Computed values

r2SCAN shifted to the HSE06 gap run on KH2AsO4 [I-42d] finished: E_onset (direct absorption, α = 1/μm) = 6.65 eV, computed offset of the absorption onset above the band gap = 0.29 eV, E_onset (direct absorption, α = 10/μm) = 7.21 eV, linear absorption coefficient (direct transitions, 589 nm) = 0.00 per μm, ideal solar conversion efficiency of a 0.5 micron thick PV cell without phonon-assisted absorption = 0.0 %
r2SCAN+U run on SrCrO(AsO4) [C2/c] finished: total magnetic moment per atom = 0.00 μB/atom
r2SCAN run on cubic NiPdCuZn [#216] finished: unscreened Drude ħω_p = 5.40 eV, lowest-energy plasmon = 12.44 eV, localized surface plasmon resonance quality factor −ε_1/ε_2 at 633 nm = 0.40, solar absorptivity of the opaque material = 36 %, visible transmittance T_vis at a film thickness of 10 nm = 24 %, average interband dielectric loss factor ε″ over the 800–2500 nm band = 33
r2SCAN+rVV10 run on monoclinic AlTe (aluminium monotelluride) [#12] finished: 11 component of the elastic stiffness tensor in Voigt notation = 26.7 GPa, 12 component of the elastic stiffness tensor in Voigt notation = 15.9 GPa, 13 component of the elastic stiffness tensor in Voigt notation = 10.3 GPa, 22 component of the elastic stiffness tensor in Voigt notation = 73.7 GPa, 23 component of the elastic stiffness tensor in Voigt notation = 9.0 GPa, 33 component of the elastic stiffness tensor in Voigt notation = 54.4 GPa
r2SCAN run on Sr3Mg4Pt4 [Immm] finished: electronic DOS at the Fermi energy = 0.34 per eV per atom
r2SCAN+rVV10 run on monoclinic RbTe3 [#12] finished: heat of formation = -0.48 eV/atom
r2SCAN run on orthorhombic K2SrIn7 [#63] finished: mean atomic volume = 30.2 Å^3/atom
r2SCAN+U+rVV10 run on monoclinic KCaMnCl6 [#15] finished: computed bandgap = 0.70 eV